Calculated properties

K$_2$ZnI$_4$ (potassium tetraiodozincate) (No. 4); r2SCAN+rVV10; bulk modulus K: 12 GPa
NpCe$_{2}$O$_{6}$ (P-3m1); DFT (r2SCAN); bulk modulus K: 199 GPa
CoZr$_{6}$Sb$_{2}$ (P-62m); DFT-PBE; bulk modulus K: 117 GPa
ZrRb$_{2}$F$_{6}$ (P-3m1); DFT (r2SCAN); bulk modulus K: 28 GPa
Rb3Cu3Bi2 (R-3m); r2SCAN+rVV10; bulk modulus K: 20 GPa
Rh$_{2}$ThB$_{2}$C (I4/mmm); DFT (r2SCAN); bulk modulus K: 230 GPa
Hf$_{2}$UMgN$_{4}$ (I4/mmm); DFT (r2SCAN); bulk modulus K: 220 GPa
BeSiO$_{3}$ (Cc); DFT (r2SCAN); bulk modulus K: 98 GPa